The (10-10) surface of MgZn2O3 [P-3m1] (10.4 Å film) was studied in DFT-LDA, where its electron affinity (EA) equals 5.59 eV. Within hybrid DFT (HSE06), a (010)-oriented AlGaS2Se surface [Cm, monoclinic] (5.6 Å thick) (remark: doubtful: the cells may differ in a second way, such as a distortion that only some of them made, so their differences needn't come from the stated change) is found to have a surface formation energy of 0.47 J m⁻². a (0001)-oriented AgPt4 surface [R-3m, rhombohedral] (11.6 Å thick) was studied in DFT (PBEsol), where its DOS within ~0.2 eV of EF equals 1.737 states/eV per atom. A neutral V vacancy in ScVF6 [Fm-3m] (32-atom cell, from the pure elements) was studied in DFT (PBEsol), where its ΔEf equals 8.79 eV. Within HSE03+SOC, BaAg2Al [P63/mmc] is found to have a DOS within ~0.2 eV of EF of 0.501 states/eV per atom. The Ta_Ca defect in Al3RhCa2 [R-3m, rhombohedral] (1 out of 8) was studied in BEEF-vdW (remark: doubtful: it includes the strain energy of another functional's geometry), where its substitution energy equals 1.25 eV. a (110)-oriented AlBiTe3 surface [P2_1/m, monoclinic] (11.1 Å thick) was studied in DFT-LDA (remark: doubtful: it includes the strain energy of another functional's geometry), where its surface formation energy equals 0.30 J m⁻². Within hybrid DFT (HSE06), RhIr2Nb [P4/mmm, tetragonal] is found to have a heat of formation of -0.76 eV per atom.